HfZrTi2O8 in Pm by DFT-PBEsol → formation energy from the elements -3.30 eV per atom
AlBi3Mo4N12 in #5 by DFT-HSE06 → V/N 14.5 Å³ per atom